{"formula": "CdZn4Se5", "sg": "#119", "case": "positive charge carriers (holes)", "xc": "HSE06 + spin-orbit coupling", "Seebeck coefficient at 900 K (doping 1e+18 per cm³) [μV/K]": 656, "Seebeck coefficient at 900 K (doping 1e+19 per cm³) [μV/K]": 458, "Seebeck coefficient at 900 K (doping 1e+20 per cm³) [μV/K]": 266, "Seebeck coefficient at 900 K (doping 1e+21 per cm³) [μV/K]": 115}
{"formula": "KBaMnO4", "sg": "#62", "xc": "r²SCAN+U", "remark": "without LO-TO splitting", "highest zone-center phonon [cm-1]": 858}
{"formula": "Bi2MnSe4 (manganese bismuth selenide)", "sg": "#12", "case": "calculated at 300 K", "xc": "r²SCAN+rVV10", "frequency below which heat is carried (50%) [cm-1]": 27, "frequency below which heat is carried (90%) [cm-1]": 98}
{"formula": "Ag3(AsF6)F6", "sg": "#2", "xc": "r2SCAN", "magnetic moment [μB/atom]": 0.00}
{"formula": "half-Heusler NdPdBi", "xc": "r²SCAN and r²SCAN+rVV10", "highest polar longitudinal frequency [cm-1]": 147}
{"formula": "InCrSe3", "sg": "#62", "case": "calculated at 600 K", "xc": "r²SCAN+rVV10", "lattice thermal conductivity (a) [W/(m K)]": 1.5, "lattice thermal conductivity (b) [W/(m K)]": 5.5, "lattice thermal conductivity (c) [W/(m K)]": 1.4}
{"formula": "NdHO (neodymium hydride oxide)", "sg": "#129", "case": "calculated at 300 K", "xc": "r2SCAN", "lattice thermal conductivity (a) [W/(m K)]": 15, "lattice thermal conductivity (b) [W/(m K)]": 15, "lattice thermal conductivity (c) [W/(m K)]": 13}
{"formula": "Ti3GaC2 MAX phase", "case": "Ga 2p, reference: gallium, in space group 64", "xc": "r2SCAN", "binding energy from the Fermi level [eV]": 1115.70, "binding energy shift [eV]": -0.70, "initial state part of the shift [eV]": -0.72, "screening part of the shift [eV]": 0.02}